Simulation summary

## reactant complex of the gas-phase ligand exchange Ir(CH2CHCHCH2)Cp + AlCl3 → Ir(CH2CHCHCH2)Cl + AlCpCl2, spin singlet
PBE0-D3(BJ)//ωB97X-D3(BJ) results
remark: not checked against measurements
enthalpy at 298 K relative to the separated reactants: -136.1 kJ/mol

## a 6-atom Mn cluster on monolayer MoTe2, unreacted with the surface
DFT (PBEsol) results
remark: the same calculation in r2SCAN+rVV10 missed its lab check; rests on an intact structure that is metastable against reacting with the surface; its magnetic state differs between methods
energy of the heaped or upright form less the flat-lying form: -1.46 eV

## amorphous In-Zn mixed oxide with a molar In-to-Zn ratio of 1:2, Zn atom (bonded to 4 O; 3.53 Å from the defect) at interstitial H (charge -1; as H on metal; nearest metals Zn at 1.8 Å, In at 2.0 Å, Zn at 2.8 Å, Zn at 3.0 Å and In at 3.0 Å)
r2SCAN meta-GGA results
remark: such values missed their lab check; a learned potential made the glass; usually not the lowest form at this charge
quadrupole coupling C_Q of ⁶⁷Zn: -14.8 MHz
field-gradient asymmetry η: 0.53

## transition state in the aqueous cleavage of the Mo-N bond of MoO2(OH)-NHMoO2OH (a cluster model of the oxidised surface of a nitride of Mo) by water, 3 further explicit waters, in pure water, hydrolysis; at this point: Mo-N breaks
ωB97M-V/SMD//B3LYP-D4 results
Mo-N Wiberg bond order (bond to the leaving group): 0.05
intrinsic atomic orbital charge on the central Mo: 1.94 e
intrinsic atomic orbital charge on the leaving N: -0.94 e